Computed values

IrRhTi<sub>2</sub> (Cmcm, no. 63) | BEEF-vdW (remark: doubtful: it includes the strain energy of another functional's geometry) | formation energy -0.79 eV atom⁻¹
CGe<sub>6</sub>Si<sub>5</sub>Sn<sub>2</sub> (P1, no. 1), neutral vacant tin site, 42-atom supercell | hybrid DFT (HSE06) | calculated max. energy gap near E<sub>F</sub> 0.469 eV | calculated gap between the highest occupied and lowest unoccupied levels 0.000 eV
Ru4CoAl5 (P4/mmm), (101) surface, 11.6 Å film | DFT (PBEsol) | surface energy γ 2.86 J/m²
CoFeHf<sub>2</sub>Ni<sub>5</sub> (P-1, no. 2) | PBEsol+DMFT | largest persistent d-electron local moment in the paramagnet 1.553 μB | maximum instantaneous local moment of a d shell 2.193 μB
Al<sub>2</sub>NiRh(110) slab (Fm-3m, no. 225), 4.1 Å thin film | DFT (PBEsol) | calculated E<sub>g</sub> 0.00 eV
In4PAs3 (Pm), Si substituting for P, 1 in 4 | hybrid DFT (HSE06) | calculated max. energy gap near E<sub>F</sub> 0.587 eV | calculated gap between the highest occupied and lowest unoccupied levels 0.000 eV
MoW<sub>3</sub>(100) slab (P4/nmm, no. 129), 7.9 Å thin film | hybrid DFT (HSE06) (remark: doubtful: it includes the strain energy of another functional's geometry) | surface energy γ 4.44 J/m²
Ir<sub>2</sub>Si (Pnma, no. 62), substitutional antimony impurity at the silicon site, 1 in every 8 substituted | optB88-vdW | D(E) averaged from about 0.4 eV below to about 0.4 eV above E<sub>F</sub> 0.524 states/eV per atom
germanium disulphide (GeS<sub>2</sub>) (Fdd2, no. 43), substitutional tin impurity at the germanium site (site 1 of 2), 1 in every 12 substituted | ωB97X | calculated max. energy gap near E<sub>F</sub> 8.591 eV | calculated gap between the highest occupied and lowest unoccupied levels 8.591 eV; vs measured: undoped GeS2 (amorphous, glass): optical gap = 3.2 eV (approximate)
V6IrAu (Pm-3) | DFT (LDA) | D(E) averaged from about 0.4 eV below to about 0.4 eV above E<sub>F</sub> 1.094 states/eV per atom
Ge<sub>2</sub>I<sub>6</sub>Sr (C2/m, no. 12) | r2SCAN+rVV10 (remark: doubtful) | directionally averaged hole effective mass (harmonic mean) 1.189 m_0
HfS<sub>8</sub>TiZr<sub>2</sub>, 2D form | DFT (r2SCAN) | ionisation energy 6.62 eV
MoZn<sub>3</sub>(111) slab (Pm-3m, no. 221), 11.0 Å thin film | DFT (PBEsol) | surface energy γ 2.05 J/m²
Se<sub>3</sub>TeZr<sub>2</sub> (Cc, no. 9), 2D form, 1 monolayer | r2SCAN+D3(BJ) | cleavage energy E<sub>cl</sub> 0.30 J/m²
Ge<sub>2</sub>Si<sub>5</sub>Sn (I-42m, no. 121), substitutional antimony impurity at the silicon site (next to 4 Si), 1 in every 25 substituted | hybrid DFT (HSE06) | calculated max. energy gap near E<sub>F</sub> 1.045 eV | calculated gap between the highest occupied and lowest unoccupied levels 0.000 eV
TaPt (Pmma), (001) surface, 19.9 Å film | PET-OMAD-S (machine-learned potential) | surface energy γ 2.45 J/m²
BiGaPt<sub>2</sub>Zr<sub>2</sub> (I-42d, no. 122) | PET-OMat-S (machine-learned potential) | formation energy -0.86 eV atom⁻¹
CuGe<sub>2</sub>O<sub>7</sub>Sr<sub>2</sub>(100) slab (P-42<sub>1</sub>m, no. 113), 8.3 Å thin film | PET-OMat-S (machine-learned potential) | surface energy γ 1.36 J/m²
ZrTa5Ru6 (P2/m) | DFT (r2SCAN) | minimum interatomic distance 2.663 Å
AlSc<sub>6</sub>Sn (P4/mmm, no. 123), neutral vacant tin site, 32-atom supercell | hybrid DFT (HSE06) | D(E) averaged from about 0.4 eV below to about 0.4 eV above E<sub>F</sub> 1.206 states/eV per atom
Y2IrRh (Fm-3m), Ni substituting for Ir, 1 in 8 | vdW-DF2 | D(E) averaged from about 0.4 eV below to about 0.4 eV above E<sub>F</sub> 0.486 states/eV per atom
Bi<sub>2</sub>GeTe<sub>4</sub> (R-3m, no. 166), substitutional mercury impurity at the bismuth site, 25% Hg doping | hybrid DFT (HSE06) | calculated max. energy gap near E<sub>F</sub> 0.500 eV | calculated gap between the highest occupied and lowest unoccupied levels 0.000 eV; vs measured: undoped Bi2GeTe4 (R-3m): band gap = 0.23 eV
In<sub>3</sub>La<sub>3</sub>Pt<sub>2</sub>(10-10) slab (P-62m, no. 189), 20.2 Å thin film | DFT (PBEsol) | work function 2.90 eV
F<sub>6</sub>FeLiRa(11-20) slab (P312, no. 149), 10.6 Å thin film | DFT (PBEsol) | surface energy γ 0.44 J/m²
TiV2Se6 (C2/m), sheet, 2 layers | rVV10 | work function 5.37 eV
MoN<sub>4</sub>Ta<sub>3</sub>(110) slab (P2/m, no. 10), 10.0 Å thin film | HISS | calculated E<sub>g</sub> 0.00 eV
WCo4NiSi9 (R3m) | DFT (r2SCAN) | D(E) averaged from about 0.4 eV below to about 0.4 eV above E<sub>F</sub> 0.297 states/eV per atom
HfN<sub>6</sub>TiZr<sub>4</sub> (P3m1, no. 156), neutral vacant nitrogen site (site 6 of 6), 36-atom supercell | MS0 | D(E) averaged from about 0.4 eV below to about 0.4 eV above E<sub>F</sub> 0.344 states/eV per atom
Ca3Mg2Al7 (C2/m) | DFT (PBEsol) | D(E) averaged from about 0.4 eV below to about 0.4 eV above E<sub>F</sub> 0.423 states/eV per atom | VRH shear modulus G 36.60 GPa | E<sub>Hill</sub> 89.85 GPa | Poisson's ratio (Voigt–Reuss–Hill average) 0.228 | longitudinal sound speed in the polycrystalline material 6.651 km/s | S-wave velocity of the polycrystalline material 3.950 km/s
GeLa<sub>5</sub>Si<sub>2</sub> (Fmmm, no. 69), neutral vacant lanthanum site (14-fold site), 32-atom supercell, referenced to the pure elements | DFT (r2SCAN) | formation enthalpy 0.63 eV
BRh<sub>2</sub> (Pnnm, no. 58) | DFT (r2SCAN) | calculated E<sub>g</sub> 0.00 eV
Sr2CuWO6 (I4/m), (100) surface, 10.7 Å film | hybrid DFT (HSE06) | electron affinity χ 4.33 eV